Calculated properties

1. Rb2CaPbF6 (space group Fm-3m): r2SCAN electron band mass 2.20 mₑ